Simulation summary

the W-doped Σ19 (116)[1-10] symmetric tilt grain boundary of bcc Mo (solute coverage 1.63 atoms/nm²) was studied in RPBE (remark: the same calculation in r2SCAN missed its lab check; the solute's site lies off the boundary plane), where its segregation energy from its most stable site in bulk Mo (negative if bound) (most stable site) equals 0.00 eV.